Calculated properties

Compound  System  Theory  Remark  Result
Hf_Si in the vicinity of the HfO2/Si(001) interface  0.4 Å into amorphous HfO2 from interface 2 = lower (001) Si face against HfO2, 2 O + 2 Si coordinated site  HSE06 hybrid DFT  one site in one model; includes a wider rearrangement of the stack; this method missed its lab check  E(+1/0) − EV, with EV of Si 0.40 eV; (+1/0) charge transition level below the CBM of Si 0.73 eV; (+1/0) charge transition level above the VBM of amorphous HfO2 3.25 eV; (+1/0) charge transition level below the CBM of amorphous HfO2 2.30 eV
Si dangling bond (backed by two O and one Si) with added S near the interface of SiO2 on Si(110)  d_int = 1.4 Å (in a-SiO2, from interface #1)  HISS  one site in one model; a lower structure may be missing; the passivant also bonds to other atoms; the same calculation in HSE06 missed its lab check  E(+1/-1) − EV, with EV of Si 0.35 eV
interstitial H near the interface of Hf0.5Zr0.5O2/SiO2 on Si(001)  0.7 Å into the amorphous SiO2 from interface 2, the first interface of SiO2 with Hf0.5Zr0.5O2, bonded to 1 O at charge +1, bonded to 1 Hf + 1 Zr at charge -1  HISS  one site in one model; one charge is only metastable; the H stays a proton, with its electrons on the stack's own atoms; the same calculation in HSE06 missed its lab check  E(+1/0) − EV, with EV of Si 1.80 eV
silicon vacancy with 3 added hydrogen atoms near the interface of Si4O5N2 on silicon(001)  1.0 Å deep in Si, measured from interface 1  TASK  one site in one model; one charge is only metastable; includes a wider rearrangement of the stack; its depth differs with its charge; the same calculation in HSE06 missed its lab check  E(+3/+2) − EV, with EV of Si -1.74 eV
interstitial Si near the interface of HfO2/SiO2 on Si(001)  1.7 Å into the amorphous SiO2 from interface 2, the first interface of SiO2 with HfO2, bonded to 2 O at charge +2, bonded to 3 O + 1 Si at charge 0  HISS  one site in one model; includes a wider rearrangement of the stack; not converged with the cell's size; the same calculation in HSE06 missed its lab check  E(+2/+1) − EV, with EV of Si 1.36 eV
Si2N2O/Si(001)  Si dangling bond (backed by three Si, a centre of the Pb family) with N in place of the Si near the interface, 0.9 Å deep in Si, measured from interface 1  HISS  one site in one model; the defect moves or rebonds away from this site; the same calculation in HSE06 missed its lab check  E(+2/0) − EV, with EV of Si 0.52 eV
V_Si near the Si3N4/Si(001) interface  Si side of interface 1, 9.3 Å in, site bound to 4 Si  HISS  one site in one model; a nearby site is lower; a lower state of another sort isn't counted; the defect moves or rebonds away from this site; the same calculation in HSE06 missed its lab check  E(0/-1) − EV, with EV of Si 0.75 eV
an O vacancy near the interface of ZrO2/SiO2 on Si(001)  0.1 Å into the amorphous ZrO2 from interface 3, the second interface of SiO2 with ZrO2, at a site bonded to 1 Si + 2 Zr  TASK  one site in one model; a metastable level in HSE06; a lower structure may be missing; the same calculation in HSE06 missed its lab check  E(+2/+1) − EV, with EV of Si 0.92 eV
interstitial O near the interface of Al2O3 on Si(001)  0.6 Å into the Si from interface 2, the lower (001) face of Si against Al2O3, bonded to 2 Si at charge 0, bonded to 2 Al at charge -2  r2SCAN meta-GGA  one site in one model; a metastable level in HSE06; not converged with the cell's size; its depth differs with its charge; the same calculation in HSE06 missed its lab check  E(-1/-2) − EV, with EV of Si 0.40 eV